With r2SCAN, we obtain for orthorhombic NiSi(011) surface [Pnma] (slab: large) a H adsorption energy (r2SCAN) of -0.78 eV, a S adsorption energy (r2SCAN) of -1.32 eV and an E_ads(H) − E_ads(S) (r2SCAN) of 0.54 eV.
Calculations on Co3GeAs2(10-11) surface [P-62m] with r2SCAN yield a H adsorption energy (r2SCAN) of -0.01 eV.
With r2SCAN, we obtain for the (111) surface of Pt4ZnGa4Si3 [P-42m] (slab: large) a H adsorption energy (r2SCAN) of -0.52 eV, an E_ads of CO (r2SCAN) of -0.70 eV and an E_ads(H) − E_ads(CO) (r²SCAN) of 0.17 eV.
With r2SCAN, we obtain for the (001) surface of Sr4ThB10C10 [P4/m] a H adsorption energy (r2SCAN) of -1.15 eV, an E_ads of CH3 (r2SCAN) of -0.22 eV and an E_ads(H) − E_ads(CH3) (r²SCAN) of -0.92 eV.